Calculations on Bi2OSe2 (Cmc21) with r²SCAN yield a powder d of 50.5 pm/V, a largest d with pump and harmonic polarised alike of 120 pm/V and a Miller ratio of 0.036 pm/V.
With r²SCAN, we obtain for ZrB (R-3m) a plasma energy of 3.8 eV, a root mean square Fermi speed of 0.50 ×10⁶ m/s, a coupling weighted logarithmic mean phonon energy of 24 meV, a coupling weighted root mean square phonon energy of 34 meV, a lambda times mean square phonon energy of 240 meV² and a phonon energy below which half of lambda lies of 24 meV.
Calculations on YOF (Pbca) with HSE yield an electronic permittivity of 3.12, a refractive index of 1.77, a birefringence of 0.034, a reflectance below the gap of 0.077 and an electronic polarisability of 3.90 Å³ per formula unit. In experiments on YOF (orthorhombic), the refractive index is 1.76 (at 589 nm).
Calculations on holes in the valence band of Na3LiP2O7 (C2221) with HSE06 with spin–orbit coupling (remark: The holes are so heavy that they may hop rather than move in bands, which the calculation assumes) yield a Seebeck coefficient at 900 K (doping 1e+18 per cm³) of 855 μV/K, a Seebeck coefficient at 900 K (doping 1e+19 per cm³) of 657 μV/K, a Seebeck coefficient at 900 K (doping 1e+20 per cm³) of 458 μV/K and a Seebeck coefficient at 900 K (doping 1e+21 per cm³) of 261 μV/K.